Crystal	Symmetry	Case	Method	Remark	Result
boron nitride	-	neutral N vacancy defect in a sheet, cell size N_atoms = 32	r²SCAN	-	net spin magnetic moment per cell 1 μ_B; largest atomic spin magnetic moment 0.101 μ_B
Mg₂AlNbO₆	R3	Au incorporated on the Mg sublattice (site 1 of 2), Au doping level: 12.5%	revPBE	-	net spin magnetic moment per cell 1 μ_B; largest atomic spin magnetic moment 0.420 μ_B
ordered In₀.₅GaAl₀.₅O₃	R3	neutral In vacancy defect, cell size N_atoms = 40	r²SCAN	-	net spin magnetic moment per cell 3 μ_B; largest atomic spin magnetic moment 0.474 μ_B
Al3GaO6	R3	Hg substituting for Ga, 1 in 4	mBJ	-	net spin magnetic moment per cell 1 μ_B; largest atomic spin magnetic moment 0.156 μ_B
ordered Cd₀.₂₅Zn₀.₇₅S₀.₅Se₀.₅	P3m1	In incorporated on the Zn sublattice (site 1 of 3), In doping level: 16.7%	rSCAN	doubtful: the moment doesn't fit the electron count, so bands are partly filled on this k-mesh	net spin magnetic moment per cell 0.755 μ_B; largest atomic spin magnetic moment 0.180 μ_B
elemental phosphorus	-	substitutional Ge atom in a sheet, site fraction 1/32	r²SCAN	-	net spin magnetic moment per cell 1 μ_B; largest atomic spin magnetic moment 0.232 μ_B
GeSi₂O₆	C2	H incorporated on the O sublattice (site 2 of 3), H doping level: 16.7%	LDA	-	net spin magnetic moment per cell 1 μ_B; largest atomic spin magnetic moment 0.208 μ_B
alpha-VSO₅	P4/n	neutral H interstitial, cell size N_atoms = 28	r²SCAN	-	net spin magnetic moment per cell 5 μ_B
Hf2Si3C5	P3m1	Y substituting for Hf (site 1 of 2), 1 in 8	PBEsol	-	net spin magnetic moment per cell 1.001 μ_B; largest atomic spin magnetic moment 0.127 μ_B
ordered In₀.₅Ga₀.₅P₀.₅As₀.₅	Pmm2	neutral As vacancy defect, cell size N_atoms = 32	LDA	doubtful: the moment doesn't fit the electron count, so bands are partly filled on this k-mesh	net spin magnetic moment per cell 0.648 μ_B; largest atomic spin magnetic moment 0.136 μ_B
WSeTe	-	P incorporated on the Se sublattice in a sheet, site fraction 1/12	r²SCAN	-	net spin magnetic moment per cell 1 μ_B; largest atomic spin magnetic moment 0.201 μ_B
InGa₅P₆	P1	neutral Ga vacancy defect (site 4 of 5), cell size N_atoms = 24	PBE	doubtful	net spin magnetic moment per cell 0.222 μ_B; largest atomic spin magnetic moment 0.037 μ_B
GaAl3PAs3	R3m	neutral As vacancy (site 2 of 3), 32-atom cell	PBE	doubtful	net spin magnetic moment per cell 0.095 μ_B; largest atomic spin magnetic moment 0.004 μ_B
BaAgBi	P6₃/mmc	neutral H interstitial, cell size N_atoms = 24	HSEsol	doubtful	net spin magnetic moment per cell 1 μ_B
copper zinc tin selenide	I-42m	I incorporated on the Se sublattice, site fraction 1/20	r²SCAN	doubtful	net spin magnetic moment per cell 0.250 μ_B; largest atomic spin magnetic moment 0.032 μ_B
ordered In₀.₂₅Ga₀.₇₅Se₀.₅S₀.₅	P3m1	Br incorporated on the Se sublattice (site 1 of 2), Br doping level: 12.5%	r2SCAN+D3(BJ)	doubtful: the moment doesn't fit the electron count, so bands are partly filled on this k-mesh	net spin magnetic moment per cell 0.703 μ_B; largest atomic spin magnetic moment 0.060 μ_B
SnSiC2	P3m1	neutral Si vacancy (site 1 of 3), 36-atom cell	PBEsol	doubtful	net spin magnetic moment per cell 0.375 μ_B; largest atomic spin magnetic moment 0.058 μ_B
ordered CdSe₀.₅Te₀.₅	P3m1	Bi incorporated on the Te sublattice, site fraction 1/9	PBE	doubtful: the moment doesn't fit the electron count, so bands are partly filled on this k-mesh	net spin magnetic moment per cell 0.529 μ_B; largest atomic spin magnetic moment 0.098 μ_B
ordered Mg₀.₇₅Zn₀.₂₅O	Cmmm	neutral Zn vacancy defect, cell size N_atoms = 32	vdW-DF-cx	-	net spin magnetic moment per cell 2 μ_B; largest atomic spin magnetic moment 0.229 μ_B
gray selenium (Se)	-	substitutional Sb atom, site fraction 1/27	r2SCAN+rVV10	doubtful	net spin magnetic moment per cell 0.000 μ_B; largest atomic spin magnetic moment 0.000 μ_B
gallium monosulfide	-	neutral Ga vacancy defect in a sheet, cell size N_atoms = 36	r2SCAN+rVV10	doubtful	net spin magnetic moment per cell 1 μ_B
CaMg2As2	P-3m1	neutral As vacancy, 30-atom cell	PBE	doubtful	net spin magnetic moment per cell 0.334 μ_B; largest atomic spin magnetic moment 0.010 μ_B
M-type LuTaO4	C2/c	W substituting for Ta, 1 in 4	LAK	-	net spin magnetic moment per cell 1 μ_B; largest atomic spin magnetic moment 0.773 μ_B
ordered Ge₀.₂₅Si₀.₇₅O₂	Cmmm	neutral Si vacancy defect (site 1 of 2), cell size N_atoms = 24	rSCAN	-	net spin magnetic moment per cell 3.968 μ_B; largest atomic spin magnetic moment 0.477 μ_B